Simulation summary

At the DFT-r2SCAN level, palladium on a lattice site (Pd(Ge)) in Ge (germanium) (minimum-energy configuration at every charge state) (remark: the spin is unsure) shows an acceptor level (−1/0) above Ev of 0.34 eV, a pressure coefficient of ε(0/-1) − EV of 7 meV/GPa and a pressure coefficient of the (0/-1) transition level relative to the conduction band, as depth below the CBM of 39 meV/GPa.
According to dielectric-dependent range-separated hybrid r2SCAN, F on S's site beside a vacancy of S across the layer in free-standing monolayer 2H-WS2 (remark: the same atoms are lower as another defect; such values missed their lab check) has a donor level (0/+1) above Ev of 1.23 eV, a donor level (0/+1) below Ec of 1.70 eV, a vacuum-referenced (+1/0) charge transition level of -5.20 eV, an acceptor level (−1/0) above Ev of 2.36 eV, an acceptor level (−1/0) below Ec of 0.56 eV and a vacuum-referenced (0/-1) charge transition level of -4.07 eV.
According to r2SCAN+rVV10 with HSE06 band edges, a platinum interstitial defect (Pt(i)) in cristobalite-like germanium(IV) selenide (I-42d) (remark: a lower state may be missing; spin-orbit coupling matters here, and is left out; less sure for a partly filled d or f shell) has a double donor level (+1/+2) above Ev of 0.36 eV, a double donor level (+1/+2) below Ec of 2.02 eV, a donor level (0/+1) above Ev of 0.62 eV, a donor level (0/+1) below Ec of 1.75 eV, a transition level (−2/0) above Ev of 1.77 eV and a transition level (−2/0) below Ec of 0.60 eV.
At the r2SCAN with HSE06 band edges level, arsenic incorporated on the oxygen sublattice (As(O)) in baddeleyite-type hafnium(IV) oxide (4e Wyckoff site with mixed coordination by hafnium (3) and oxygen (1), ⟨d⟩ = 2.19 Å over all neighbours) (remark: a charge may not be stable; the host's gap may be too narrow; the carriers probably lie mostly on the host's atoms; this method missed its lab check) shows a transition level (−3/−1) above Ev of 5.61 eV and a transition level (−3/−1) below Ec of 0.08 eV.
At the G0W0@r2SCAN + r2SCAN+rVV10 relaxation energies level, a gold interstitial defect (Au(i)) in As2Se3 (diarsenic triselenide) (C2/m) (remark: a lower state may be missing; spin-orbit coupling matters here, and is left out; less sure for a partly filled d or f shell; not converged with the cell's size; not checked against measurements) shows a transition level (−1/+1) above Ev of 0.63 eV.
According to DFT-HSE06, the titanium-magnesium pair (Ti(Si)–Mg(Si)) in 4H-carborundum (at the h site of Si and the k site of Si, spin moment 3 μB in charge state +1 and 2 μB in charge state 0) (remark: the spin is unsure; the pair isn't bound at some charges) has a donor level (0/+1) above Ev of 0.18 eV and a donor level (0/+1) below Ec of 2.96 eV.
According to HISS, the vacancy-phosphorus pair (V(Si)–P(Si)) in quartz (silicon(IV) oxide) (P3_221) (total magnetic moment 1 μB for q = 0 and 0 μB for q = -1, metastable configuration at q = 0) (remark: this method missed its lab check) has an acceptor level (−1/0) above Ev of 2.62 eV and an acceptor level (−1/0) below Ec of 6.35 eV.
At the DD-RSH-CAM level, bismuth incorporated on the barium sublattice (Bi(Ba)) in rhombohedral barium metatitanate (R3m) (remark: spin-orbit coupling matters here, and is left out) shows a donor level (0/+1) above Ev of 3.69 eV and a donor level (0/+1) below Ec of 1.50 eV.
According to DD-r2SCAN, the hydrogen-sulfur pair (H(i)–S(C)) in C (carbon) (Fd-3m) (μ_tot(q = +1) = 0 μB, μ_tot(q = 0) = 1 μB) has a donor level (0/+1) above Ev of 4.12 eV and a donor level (0/+1) below Ec of 1.47 eV.
According to DFT-HSE06, bromine incorporated on the antimony sublattice (Br(Sb)) in ordered Ga0.5Al0.5Sb (P-4m2) (chemically ordered alloy) (remark: spin-orbit coupling matters here, and is left out; a charge may not be stable) has a double donor level (+1/+2) above Ev of 0.83 eV, a double donor level (+1/+2) below Ec of 0.26 eV, a donor level (0/+1) above Ev of 0.83 eV and a donor level (0/+1) below Ec of 0.26 eV.
According to r2SCAN with HSE06 band edges + a polaron self-interaction correction, potassium incorporated on the zirconium sublattice (K(Zr)) in ordered Hf0.5Zr0.5O2 (P2_1) (chemically ordered alloy) (remark: the host's gap may be too narrow; the carriers probably lie mostly on the host's atoms) has a triple acceptor level (−3/−2) above Ev of 1.67 eV and a triple acceptor level (−3/−2) below Ec of 4.03 eV.
According to r2SCAN with HSE06 band edges + a hydrogenic model with r2SCAN's band mass, beryllium incorporated on the aluminum sublattice (Be(Al)) in ordered In0.25Al0.75As (P-43m) (chemically ordered alloy) (remark: this method missed its lab check) has an acceptor level (−1/0) above Ev of 0.09 eV and an acceptor level (−1/0) below Ec of 2.06 eV.
According to DFT-r2SCAN, the silicon-nitrogen pair (Si(Al)–N(O)) in rhombohedral lanthanum aluminium oxide (R-3c) (minimum-energy configuration at every charge state) (remark: not checked against measurements) has a donor level (0/+1) above Ev of 1.04 eV.
At the DFT-r2SCAN level, mercury incorporated on the germanium sublattice (Hg(Ge)) in rutile germanium(IV) oxide (P4_2/mnm) (μ_tot(q = -1) = 1 μB, μ_tot(q = -2) = 0 μB) (remark: this method missed its lab check) shows a double acceptor level (−2/−1) above Ev of 1.76 eV and a double acceptor level (−2/−1) below Ec of 0.74 eV.
According to DFT-r2SCAN, a hydrogen interstitial defect (H(i)) in GaP (gallium monophosphide) (total magnetic moment 0 μB for q = +1 and 1 μB for q = 0, metastable configuration at q = +1) (remark: one charge is never the lowest (negative U); this method missed its lab check) has a donor level (0/+1) above Ev of 0.86 eV and a donor level (0/+1) below Ec of 0.99 eV.
According to DFT-r2SCAN, interstitial Ni in alpha-Al2O3 (R-3c) (net spin 1 μB at charge -1 and 0 μB at charge -2) (remark: one charge is never the lowest (negative U); this method missed its lab check) has a double acceptor level (−2/−1) above Ev of 6.07 eV and a double acceptor level (−2/−1) below Ec of 1.08 eV.